SrGa2Se4 (Cccm) / r2SCAN+rVV10 / mean linear CTE at 300 K: 13.6 ppm/°C / mean αL (300–1000 K): 14.0 ppm/°C / fully quasi-harmonic thermal expansion coefficient at 300 K: 14.6 ppm/°C / average Gruneisen parameter at 300 K: 0.95 / rate of pressure rise with temperature at constant volume at 300 K: 1.4 MPa/K / ΔVZP/V_static: 0.38 % of volume
413 MAX phase AlTi₄N₃ / DFT (r2SCAN) / mean linear CTE at 300 K: 7.2 ppm/°C / mean αL (300–1000 K): 8.7 ppm/°C / fully quasi-harmonic thermal expansion coefficient at 300 K: 7.4 ppm/°C / electronic contribution to the CTE: 0.1 ppm/°C / average Gruneisen parameter at 300 K: 1.59 / rate of pressure rise with temperature at constant volume at 300 K: 4.4 MPa/K; vs experiment: linear thermal expansion coefficient 9.4 10⁻⁶/K (average over a and c axes, neutron diffraction)
Ge1 Ni1 Pd1 (P4/nmm) / DFT (r2SCAN) / mean linear CTE at 300 K: 12.2 ppm/°C / mean αL (300–1000 K): 12.7 ppm/°C / fully quasi-harmonic thermal expansion coefficient at 300 K: 13.1 ppm/°C / electronic contribution to the CTE: 0.1 ppm/°C / average Gruneisen parameter at 300 K: 2.17 / rate of pressure rise with temperature at constant volume at 300 K: 6.2 MPa/K
chalcopyrite-ordered InGaAs₂ / r2SCAN+rVV10 / mean linear CTE at 300 K: 5.8 ppm/°C / mean αL (300–1000 K): 6.3 ppm/°C / fully quasi-harmonic thermal expansion coefficient at 300 K: 6.0 ppm/°C / average Gruneisen parameter at 300 K: 0.75 / rate of pressure rise with temperature at constant volume at 300 K: 1.2 MPa/K / ΔVZP/V_static: 0.33 % of volume